First-principles data

ωB97M-V//ωB97X-D3(BJ) predicts that gaseous GaH2(hmds) (name: (bis(trimethylsilyl)amido)dihydridogallium) (remark: not checked against measurements) has an IP_ad of 7.98 eV, an electron affinity (adiabatic) of 0.42 eV and a first VDE of the corresponding monoanion of 1.48 eV. transition-state theory with Eckart tunneling on CCSD(T)//ωB97X-D3(BJ) gives the vapor-phase ligand metathesis of MoCl4 with GeH4 giving MoHCl3 and GeH3Cl (remark: not checked against measurements; its basis overbinds saddles with such heavy atoms, so the barrier is probably too low) a log₁₀[k_∞(100 °C)/(cm³ molec⁻¹ s⁻¹)] of -28.1, a log₁₀[k_∞(200 °C)/(cm³ molec⁻¹ s⁻¹)] of -24.9, a log₁₀[k_∞(300 °C)/(cm³ molec⁻¹ s⁻¹)] of -22.7 and a log₁₀[k_∞(400 °C)/(cm³ molec⁻¹ s⁻¹)] of -21.2. DFT-r2SCAN predicts that tantalum monocarbide [Fm-3m, no. 225] (under uniaxial tension along [110], all other stress components relaxed) (remark: past the first instability in r2SCAN) has a true stress at 10% elongation of 39.8 GPa, a true stress at 12.5% elongation of 45.9 GPa, a true stress at 15% elongation of 50.4 GPa, a true stress at 17.5% elongation of 53.5 GPa, a true stress at 20% elongation of 55.1 GPa and a true stress at 22.5% elongation of 56.5 GPa. binary-encounter-Bethe (BEB) theory on G0W0 levels//ωB97X-D3(BJ) predicts that gaseous AsCl2(OEt) (name: dichloro(ethoxy)arsine) (remark: this method missed its lab check) has a peak value of the total electron ionisation cross-section Q_ion of 17.8 Å². HSE06-D3(BJ)//r2SCAN+rVV10 gives the reaction B(C2H5)3(g) + H* → B(C2H5)2* + C2H6(g) (exchange with a surface group; the molecule's C atom bonds to the surface group's H atom, and the rest of the molecule stays on the surface) at a surface N atom on H-covered GaN(000-1) (H on three top atoms in four, 1.05 nm² cell) (remark: not checked against measurements) an activation energy from the adsorbed state of 2.22 eV, a ΔE_TS with reactants at infinite separation as reference of 1.41 eV, a reverse barrier height with respect to the products in their adsorbed state of 2.86 eV and an overall barrier height, largest energy difference between any state and a later, higher one, counting desorption of 2.22 eV. RPBE//rev-vdW-DF2 gives the reaction CH3N(CH3)CHC(CH3)O* → N(CH3)2* + CH3C(CH)O* on Al/Cu-terminated η2-CuAl(001) (axes b < c < a) an E_TS − E_IS, with the adsorbed reactant as initial state of 0.56 eV. r2SCAN ΔSCF on r2SCAN+rVV10 geometries predicts that a Cl atom (bonded to Si of the surface) of reacted WCl6 (split into Cl5W (on Co and Si) and Cl (on Si)) on CoSi2(111) (bare, Si-Co-Si termination) (areal coverage of 0.91 per square nanometer) (remark: its lab check passed, but had no case like this; other products may be lower) has a BE(Cl 2p3/2) relative to the Fermi edge with single-line experimental calibration of 198.28 eV. HSE06 ΔSCF on r2SCAN+rVV10 geometries gives an Al atom (bonded to 3 C, and to O of the surface) of intact adsorbed AlMe3 on clean anatase-TiO2(101) slab (areal coverage of 0.86 per square nanometer) (remark: not checked against measurements) an aluminum 2p3/2 core-electron binding energy shift (ΔCEBE) from Al bonded to 3 C in an isolated Al(CH₃)₃ molecule of -1.55 eV.